DFT results

TASK predicts that a V_In defect in the vicinity of the interface between Al₂O₃ and the As-terminated (001) surface of In₀.₅Ga₀.₅As (5.4 Å into the In0.5Ga0.5As from interface 2, the lower As-terminated (001) face of In0.5Ga0.5As against Al2O3, at a site bonded to 4 As) (remark: one site in one model; one charge is only metastable; the same calculation in HSE06 missed its lab check) has a Fermi level position above the In₀.₅Ga₀.₅As VBM where the stable charge state changes between 0 and -1 of -0.01 eV, a Fermi level position above the In₀.₅Ga₀.₅As VBM where the stable charge state changes between -1 and -2 of 0.97 eV and a Fermi level position above the In₀.₅Ga₀.₅As VBM where the stable charge state changes between -1 and -3 of 0.86 eV.